Calculated properties

| formula | functional | remark | result |
|---|---|---|---|
| magnesium diboride (10-11)/TaNi3(100) stack, lattice match 2 | r²SCAN+rVV10 | - | work of interfacial separation 3.82 J/m^2; minimum interfacial distance 2.03 angstrom; V_CPD -1.37 eV |
| niobium phosphide (103)/titanium ditelluride (0001) stack | r²SCAN+rVV10 | - | work of interfacial separation 0.501 J/m^2; minimum interfacial distance 3.00 angstrom; V_CPD 0.00126 eV |
| P4/nmm TaMoN(001) on P-3m1 SrMg2Sb2(10-11) | r²SCAN+rVV10 | this method failed a lab check: work of separation | work of interfacial separation 0.760 J/m^2 |
| 2D heterostructure hafnium diselenide/hafnium disulfide | HSE06 with r²SCAN's spin-orbit shift | - | computed band gap of HfS2 2.01 eV; computed band gap of HfSe2 1.13 eV |
| strontium oxide (100)/ScAlN2(010) [wurtzite (10-10)] stack | r²SCAN+rVV10 | - | work of interfacial separation 1.14 J/m^2; minimum interfacial distance 2.15 angstrom; interface dipole potential step ΔV -1.66 eV |
| antimony trisulfide (100)/barium molybdate (001) stack | r²SCAN+rVV10 | - | work of interfacial separation 0.289 J/m^2; minimum interfacial distance 2.75 angstrom; interface dipole potential step ΔV 0.199 eV |
| 2D heterostructure indium monoselenide/tin disulfide | r²SCAN+rVV10 with HSE06 band edges | this method failed a lab check: barrier for holes | ΔE_v (SnS2 relative to InSe) -0.906 eV |
| Ti2AlC(0001)/thallium tetrafluoroaluminate (001) stack | r²SCAN+rVV10 | - | minimum interfacial distance 2.64 angstrom; interface dipole potential step ΔV 1.24 eV |